Calculated properties

## dissociation of SnFCl₂ into SnFCl and Cl in the gas phase
PBE0-D3(BJ)//ωB97X-D3(BJ) results
remark: not checked against measurements
dissociation energy at 0 K: 1.80 eV